The (121) surface of LuAlO3 [Imma] (ending in 2 O over O) was studied in r²SCAN, where its occupied surface-state energy referenced to the valence band top equals 0.39 eV, its offset of the empty surface band minimum below the bulk CBM equals 0.31 eV and its tensile surface stress τ averaged over in-plane directions equals 2.6 N/m.
Within r²SCAN+rVV10, ordered Ca3As1.5P0.5 (10-1) [P2_1/c, no. 14] (top layer 2 Ca, then Ca) is found to have an occupied surface-state energy referenced to the valence band top of 0.22 eV and a tensile surface stress τ averaged over in-plane directions of 0.3 N/m.
Within r²SCAN+U+rVV10, a (-111) slab of indium chromium titanium fluoride In2CrTiF8 [P-1, no. 2] (top layer F, then F and F) is found to have an occupied surface-state energy referenced to the valence band top of 0.30 eV, an offset of the empty surface band minimum below the bulk CBM of 0.67 eV and a tensile surface stress τ averaged over in-plane directions of 0.2 N/m.
Within r²SCAN, the (10-11) surface of Mg4Nb2O9 [P-3c1] (ending in O (out of 3 O) over Mg (out of Mg2Nb), O (out of 3 O), 2 O (out of 3 O), MgNb (out of Mg2Nb), 2 O (out of 3 O) and Mg2Nb) is found to have an occupied surface-state energy referenced to the valence band top of 0.68 eV and a tensile surface stress τ averaged over in-plane directions of -0.4 N/m.
ordered Sr0.5Ca0.5SnO3 (010) [Pmn2_1, no. 31] (top layer 2 O, then SrO) was studied in r²SCAN, where its occupied surface-state energy referenced to the valence band top equals 0.49 eV, its offset of the empty surface band minimum below the bulk CBM equals 0.31 eV and its tensile surface stress τ averaged over in-plane directions equals 1.1 N/m.
The (100) surface of ZnO2 [Pa-3] (ending in O over Zn) was studied in r²SCAN, where its occupied surface-state energy referenced to the valence band top equals 0.24 eV and its tensile surface stress τ averaged over in-plane directions equals 2.6 N/m.
Within r²SCAN+rVV10, C12H36AgBiI12N4 (-111) [P-1, no. 2] (top layer H (out of C2NH), then a half-occupied layer of C2H6I2, H, H, HI, C2N (out of C2NH) and C) is found to have an occupied surface-state energy referenced to the valence band top of 0.13 eV and a tensile surface stress τ averaged over in-plane directions of 0.0 N/m.
Within r²SCAN, the (010) surface of RbO3 [P21/c] (ending in O over O and Rb2O2) is found to have an occupied surface-state energy referenced to the valence band top of 0.37 eV and a tensile surface stress τ averaged over in-plane directions of 0.2 N/m.